RPBE//r²SCAN+rVV10 run on reconstructed, F-bearing fluorinated wurtzite ZnO(10-10) surface with 6.0 HF/nm² adsorbed, surface unit cell of 1.34 nm² (remark: a rebuilt layer, which a real surface needn't reach) finished: change in vacuum level on surface modification, aligned to the potential in the slab interior = -0.53 eV